Simulation summary

compound & symmetry & case & theory & calculated smallest direct gap [eV] & experimental value \\
\hline
tetragonal ScTaO₄ (110) surface & I4₁md, tetragonal & 7.1 Å film & DFT (PBEsol) & 3.521 & - \\
alpha-quartz GeO2 & P3221 & (0001) surface, 7.6 Å film & DFT-LDA & 2.587 & bulk GeO2 (hexagonal, quartz type, P3121): band gap = 6.6 eV \\